DFT results

Crystal & Theory & Ground-state spin multiplicity \\
\hline
gaseous Ir(N(CH3)2)Cl2 & ωB97M-V//ωB97X-D3(BJ) & 1 \\